NiTaSi<sub>2</sub> (100) in Pmn2<sub>1</sub> (film thickness 6.1 Å) was studied in DFT-PBEsol, where its electronic density of states near the Fermi level (within about 0.2 eV) equals 0.558 states/eV per atom.

In<sub>2</sub>ScLa<sub>3</sub> (10-10) in P-3m1 (film thickness 9.6 Å) was studied in DFT-PBE, where its electronic density of states near the Fermi level (within about 0.2 eV) equals 1.161 states/eV per atom.